According to ωB97M-V//ωB97X-D3(BJ), the unimolecular gas-phase decomposition of P(NH<sub>2</sub>)<sub>3</sub> to P(NH<sub>2</sub>)<sub>2</sub> + NH<sub>2</sub> (remark: not checked against measurements) has a bond dissociation energy (BDE) at 0 K of 3.54 eV. At the r2SCAN+rVV10 level, one Li atom on free-standing graphene with a single C vacancy (where it lands, in a periodic sheet of 71 atoms) shows a work function Φ from the vacuum level on the atom's side of 3.69 eV. According to r2SCAN+rVV10//rev-vdW-DF2, CH<sub>3</sub>CH<sub>2</sub>CH<sub>2</sub>CH adsorbed on the Al/Rh termination of RhAl(110) (remark: the same calculation in rev-vdW-DF2 missed its lab check) has an E<sub>f</sub> (vs. CH<sub>4</sub>(g), H<sub>2</sub>(g)) of 3.25 eV. According to ωB97X-D3(BJ), gaseous W(NH2)2⁻ (quartet, anion of: diamidotungsten) has a ZPVE of 1.310 eV, a harmonic frequency of the softest vibrational mode of 31 cm⁻¹ and a highest vibrational frequency in the harmonic approximation of 3593 cm⁻¹. According to r2SCAN on HSE06 geometries, an interstitial N atom adjacent to an interstitial H atom (N<sub>i</sub>–H<sub>i</sub>) in monoclinic hafnium dioxide (charge -1, spin 1/2, about C1 symmetry, nucleus: H with 1 N at 1.01 Å and 2 Hf at 2.45 to 2.51 Å, part of the defect, 1.01 Å from the atom with the most spin) (remark: this charge is never the stable one) has a ¹H Fermi contact coupling of -38.1 MHz, a T(¹H) (A∥ = A<sub>iso</sub> + 2T) of 20.9 MHz and a Voronoi spin population of the atom of 0.021 electrons. According to optB88-vdW//rev-vdW-DF2, surface-bound CH<sub>3</sub>NH on silicon-terminated C54-TiSi<sub>2</sub>(111) (remark: the same calculation in rev-vdW-DF2 missed its lab check) has a formation energy relative to CH<sub>4</sub>(g), NH<sub>3</sub>(g) and H<sub>2</sub>(g) of 0.05 eV. According to r2SCAN+rVV10 with HSE06 band edges, interstitial K in h-BN (P63/mmc) (with the pure elements as reservoirs) (remark: a lower state may be missing; not converged with the cell's size; not checked against measurements) has a formation energy (E<sub>F</sub> = E<sub>g</sub>/2) of 1.83 eV and a defect charge state q (E<sub>F</sub> at midgap) of 1 e. According to rev-vdW-DF2, the surface reaction SiH<sub>4</sub>_ads + Br_ads → SiH<sub>3</sub>_ads + HBr_ads on Si-terminated TaSi<sub>2</sub>(10-12) (remark: not checked against measurements) has a surface reaction energy ΔE, each adsorbate in its own cell of 1.12 eV. According to ωB97M-V//ωB97X-D3(BJ), the vapor-phase ligand metathesis of MoO<sub>2</sub>Br<sub>2</sub> with BH<sub>3</sub> giving MoH(O)<sub>2</sub>Br and BH<sub>2</sub>Br (remark: not checked against measurements) has a 298 K reaction enthalpy of 37.4 kJ/mol, a reaction free energy ΔG at 100 °C and 1 bar of 28.0 kJ/mol, a reaction free energy ΔG at 200 °C and 1 bar of 25.4 kJ/mol, a reaction free energy ΔG at 300 °C and 1 bar of 22.7 kJ/mol and a reaction free energy ΔG at 400 °C and 1 bar of 20.0 kJ/mol. At the transition-state theory with Eckart tunneling on r2SCAN-D4//ωB97X-D3(BJ) level, the gas-phase silylation NbF5 + SiH2Cl2 → Nb(SiHCl2)F4 + HF (remark: not checked against measurements) shows a log₁₀ of the rate coefficient in cm³ molecule⁻¹ s⁻¹ at 100 °C in the high-pressure limit of -36.1, a log₁₀ of the rate coefficient in cm³ molecule⁻¹ s⁻¹ at 200 °C in the high-pressure limit of -31.5, a log₁₀ of the rate coefficient in cm³ molecule⁻¹ s⁻¹ at 300 °C in the high-pressure limit of -28.5 and a log₁₀ of the rate coefficient in cm³ molecule⁻¹ s⁻¹ at 400 °C in the high-pressure limit of -26.3. According to DFT-r2SCAN, an extra Cu atom in amorphous Zn2SiO4 (charge +2, mean over cells' lowest sites) (remark: this method missed its lab check; a learned potential made the glass) has a shortest interatomic distance from Cu of 1.83 Å. At the DFT-r2SCAN level, Si on Al's site in zinc-blende AlP (F-43m) (remark: this charge state isn't settled) shows a r<sub>min</sub>(Si–P), charge state q = 0 of 2.31 Å and a displacement of Si from the lattice site in charge state 0 of 0.07 Å. At the LC-ωPBE-D3(BJ)/SMD//B3LYP-D4 level, the aqueous cleavage of the Si-Si bond of SiH2(OH)-SiH2PH2 (a cluster model of phosphorus-doped silicon) by HF2⁻ (3 further explicit waters, etchant at 1 mol/L, an alternative to the lowest path found, associative path) (remark: this method missed its lab check) shows an activation free energy at 25 °C (largest rise from the reactants or any earlier minimum) of 92.1 kJ/mol. At the DFT (LDA) level, wurtzite ZnO with Cd on 25% of the cation sites ((0001) film at -1% biaxial strain, one quasi-random Zn36Cd12O48 cell) (remark: the same calculation in r2SCAN+rVV10 missed its lab check; the gap is narrow, which makes responses unsure) shows an optical dielectric constant normal to the c-axis of 6.59 and a high-frequency dielectric constant parallel to the c axis of 6.41. At the HSE06 on r2SCAN geometries level, hexagonal GaN (P63mc) with Ge substituting for 2.78% of the Ga atoms (1.2×10²¹ cm⁻³) (periodic neutral impurities, r2SCAN lattice of the undoped host, spin-orbit coupling neglected) (remark: not checked against measurements) shows a band velocity at the Fermi surface normalized to the undoped band's (corrected for the dopant array's band folding) of 1.02, an unfolded spectral weight at the Fermi wave vector k<sub>F</sub> of 96 %, a projection of the band onto Ge atoms at the Fermi surface of 2.9 % and a replaced-atom character of the undoped band at the Fermi surface of 1.0 %. At the r2SCAN+rVV10 level, a threefold-coordinated Si atom with one dangling bond and three N neighbours, near the interface between Si<sub>3</sub>N<sub>4</sub> and the polar faces of GaN (5.1 Å into the amorphous Si3N4 from interface 2, the N face, (000-1), of GaN against Si3N4, total charge 0, reaction: Si• + HF → Si-F + H) (remark: one path at one site in one model; a higher saddle may be missing; more than one step, with one saddle converged; not checked against measurements) shows a reverse barrier of 0.51 eV. According to DFT-PBEsol, a vacant Li site (VLi) in cubic LiAl<sub>3</sub> (Pm-3m, cubic) (remark: the same calculation in r2SCAN missed its lab check on diffusion in compounds; a lower path may exist) has a diffusion energy barrier of 1.18 eV and a Q (formation plus migration), stoichiometric crystal at 300 °C of 1.84 eV. At the B2GP-PLYP-D3(BJ)//ωB97X-D3(BJ) level, the gas-phase reaction e + CrOBr → CrO + Br⁺ + 2e (remark: not checked against measurements; spin-contaminated) shows a minimum energy thermochemically required for the reaction at 0 K of 15.49 eV. At the r2SCAN on HSE06 geometries level, a substitutional La impurity at the Zr site (LaZr) in monoclinic hafnium zirconate (Pc, monoclinic) (polar orthorhombic phase, Hf and Zr in alternate (001) planes, charge 0, spin 1/2, about C1 symmetry, nucleus: O with 2 Zr at 2.03 to 2.18 Å and 1 Hf at 2.13 Å, 4.56 Å from the atom with the most spin) (remark: a lower, rearranged state exists) shows a nuclear quadrupole coupling constant of ¹⁷O of 1.20 MHz and a Voronoi spin population of the atom of 0.023 electrons. At the optB88-vdW//rev-vdW-DF2 level, CH<sub>2</sub>CHCO on Rh(111) (remark: the same calculation in rev-vdW-DF2 missed its lab check) shows a formation energy relative to CH<sub>4</sub>(g), H<sub>2</sub>O(g) and H<sub>2</sub>(g) of 2.72 eV. At the rev-vdW-DF2 level, the band of the O-H stretch of hydrogen-bonded OH bonded to Si (the lower in wavenumber of 2 such; one mode per cell) on amorphous SiO2 with 4.1 OH per nm² (1.5 nm² cell) (remark: one small patch, and a learned potential made the glass) shows an average bond length for the stretching mode of 0.991 Å. At the r2SCAN+rVV10 level, wurtzite Al<sub>0.67</sub>Sc<sub>0.33</sub>N with Be on 2.08% of the cation sites and O on 2.08% of the anion sites (fully relaxed, one Al<sub>31</sub>Sc<sub>16</sub>BeN<sub>47</sub>O SQS, uniform switching through the layered hexagonal (P6_3/mmc) structure) shows a volume per cation at the transition state of 21.91 Å3, a c/a ratio at the transition state of 1.287 and a computed band-gap energy (at the transition state) of 2.03 eV. According to HSE06-D3(BJ)//r2SCAN+rVV10, H2 adsorbed on amorphous Si3N4 with 4.3 NH2 and 4.3 NH per nm², carrying the product of Mo(CO)6 → Mo(CO)5* + CO (A = 1.16 nm² per cell) (remark: not checked against measurements; one patch of a glass that a learned potential made; the slab has a lower form) has a molecular E<sub>ads</sub>, negative for exothermic adsorption of -0.12 eV. According to rev-vdW-DF2, an interstitial O atom beneath the RuAl(100) surface with Al termination (O: 1.4 at./nm², strongest-binding site ≤ 2.15 Å deep) has a Δr<sub>max</sub> (host atoms) of 0.61 Å and an energy cost of distorting the host lattice of 1.58 eV.